DFT-LDA predicts that orthorhombic Sc2ZnS2Se2 in Cmm2 (remark: without LO-TO splitting) has a highest Γ-point phonon frequency of 364 1/cm. PET-OMat-S (machine-learned potential) gives rhombohedral ZrNb4N5 in R-3m a compression modulus of 264 GPa. GFN1-xTB (tight binding) gives trigonal GeSi5 in P3m1 (uniaxial strain ∥ [0001]: +2%) an average electron effective mass of 0.32 m_e. PET-MAD-S 1.6 (machine-learned potential) gives CsCl-type HgLa a longitudinal sound velocity vl (polycrystalline) of 2.719 km s⁻¹, a speed of sound (shear waves, polycrystal) of 1.238 km s⁻¹ and a Debye temperature derived from elastic moduli of 134.2 K.